Calculated properties

When a Te_S center in MoNbSSe3 (Pmm2) (1/4 substitution) is calculated with HISS, the density of states within about 0.4 eV of the Fermi level is 0.246 states/eV per atom.